When an O vacancy near the interface in HfO2/SiO2/Si(110) (0.1 Å into the amorphous HfO2 from interface 2, the first interface of SiO2 with HfO2, at a site bonded to 2 Hf + 1 Si) is calculated with HSE (remark: one site in one model; this method missed its lab check; includes rebonding), the ΔQ (+1/0) is 14.3 amu^½ Å.
When the point defect Ni_{Y} in C-type Y2O3 (Y site with O coordination number 6 and average bond distance 2.28 Å, supercell moment 1 μB for charge -2, 0 μB for charge -3, metastable atomic arrangement for charge -2) is calculated with HSE (remark: it has rearranged away from the named sites), the ΔQ (-2/-3) is 3.81 amu^½ Å and the largest single-atom relaxation between charge states -2 and -3 is 0.44 Å.
When a nearest-neighbor Au_{Si}–B_{Si} pair in Si (M_tot = 2 μ_B at q = 0, M_tot = 3 μ_B at q = -1) is calculated with HSE (remark: the spin is unsure; the pair isn't bound at some charges), the ΔQ (0/-1) is 1.38 amu^½ Å and the largest single-atom relaxation between charge states 0 and -1 is 0.09 Å.
We ran r²SCAN on the point defect Au_{Al} in AlN (M_tot = 3 μ_B at q = +1, M_tot = 2 μ_B at q = 0) and found that its ΔQ (+1/0) is 2.02 amu^½ Å and its largest single-atom relaxation between charge states +1 and 0 is 0.12 Å.
We ran HSE on a nearest-neighbor F_{O}–Mg_{Si} pair in alpha-quartz SiO2 (M_tot = 0 μ_B at q = +1, M_tot = 1 μ_B at q = 0) (remark: it has rearranged away from the named sites) and found that its ΔQ (+1/0) is 13.26 amu^½ Å and its largest single-atom relaxation between charge states +1 and 0 is 1.63 Å.
When the point defect Cu_{Ti} in anatase TiO2 (M_tot = 4 μ_B at q = +1, M_tot = 3 μ_B at q = 0) is calculated with DD-r2SCAN (remark: the same atoms are lower as another defect), the ΔQ (+1/0) is 2.51 amu^½ Å and the largest single-atom relaxation between charge states +1 and 0 is 0.20 Å.
When silicon-site vanadium in sinoite (Si2N2O) (M_tot = 0 μ_B at q = +1, M_tot = 1 μ_B at q = 0) is calculated with HSE, the ΔQ (+1/0) is 1.37 amu^½ Å and the largest single-atom relaxation between charge states +1 and 0 is 0.17 Å.
When a nearest-neighbor V_{Hf}–V_{O} pair in m-HfO2 (O site with Hf coordination number 3 and average bond distance 2.08 Å, supercell moment 0 μB for charge 0, 1 μB for charge -1, metastable atomic arrangement for charge 0) is calculated with HISS (remark: one charge is never the lowest (negative U)), the ΔQ (0/-1) is 5.75 amu^½ Å and the largest single-atom relaxation between charge states 0 and -1 is 0.94 Å.
When the point defect F_{i} in cubic CaF2 (M_tot = 1 μ_B at q = 0, M_tot = 0 μ_B at q = -1) is calculated with r²SCAN, the ΔQ (0/-1) is 3.04 amu^½ Å and the largest single-atom relaxation between charge states 0 and -1 is 0.25 Å.
We ran DD-r2SCAN on the point defect Mo_{Zn} in ZnO (M_tot = 0 μ_B at q = +4, M_tot = 1 μ_B at q = +3) (remark: an unsure charge correction) and found that its ΔQ (+4/+3) is 3.50 amu^½ Å and its largest single-atom relaxation between charge states +4 and +3 is 0.16 Å.
When a nearest-neighbor C_{Si}–V_{N} pair in beta-Si3N4 (N site with Si coordination number 3 and average bond distance 1.73 Å, supercell moment 1 μB for charge 0, 0 μB for charge -1, metastable atomic arrangement for charge -1) is calculated with DD-r2SCAN, the ΔQ (0/-1) is 1.97 amu^½ Å and the largest single-atom relaxation between charge states 0 and -1 is 0.33 Å.
We ran r²SCAN on interstitial N in HfZrO4 [Pc] (net spin 0 μB at charge +5 and 1 μB at charge +4, in a metastable form at charge +4) (remark: one charge is never the lowest (negative U); an unsure charge correction; one charge would lose its carrier to a band; a lower structure may be missing) and found that its ΔQ (+5/+4) is 5.71 amu^½ Å and its largest single-atom relaxation between charge states +5 and +4 is 0.68 Å.